DFT results

r2SCAN run on Sr3BiO6 [R-3], Sn substituting for Bi, 1 in 4 finished: lattice constant a = 6.196 Å, lattice constant c = 14.73 Å, mean distance from the doped site to its 6 nearest neighbours = 2.058 Å, change in volume per atom = -0.668 %
HSEsol run on Ba2GeO4 [I4/mmm], (001) surface, 19.4 Å film (remark: doubtful: it includes the strain energy of another functional's geometry) finished: surface energy = 0.4 J/m2
PBEsol run on Co10HfLa [Pmmm], neutral V(Co) (site 3 of 5), 24-site supercell finished: density of states within about 0.4 eV of the Fermi level = 1.337 states/eV per atom, spin polarisation near the Fermi level = -57.92 %, net spin moment of the cell = 24.37 μB, largest spin moment on one atom = 1.473 μB
r2SCAN run on In4CdSb4S [R3m] finished: volume = 33 Å³/atom
HSE12s run on Ni2MnPt6Fe3 [C2/m] (remark: not the ground state) finished: volume = 15 Å³/atom
r2SCAN run on Au6BaGe [R-3m] finished: energy of formation = -0.3 eV/atom
PET-OMat-S (machine-learned potential) run on CdZn4Se3Te2 [Imm2] (remark: without LO-TO splitting) finished: top optical phonon = 211 cm-1
r2SCAN run on In6Ti5 [C2/m] finished: density of states within about 0.4 eV of the Fermi level = 0.749 states/eV per atom
PBEsol run on SnCd2Cs2Te4 [C2/m], (010) surface plane, 7.0 Å thin film finished: surface energy = 0.4 J/m2
HSE06 run on cubic spinel cadmium indate, Co(In), doped with 25% cobalt finished: lattice constant a = 8.980 Å, mean distance from the doped site to its 6 nearest neighbours = 1.977 Å, change in volume per atom = -6.745 %
r2SCAN run on Ge3Te4 [R-3m], sheet, 2 layers finished: work function = 4.9 eV
r2SCAN run on NbSc2LiN4 [Fmm2] finished: mean electron mass = 0.53 m_e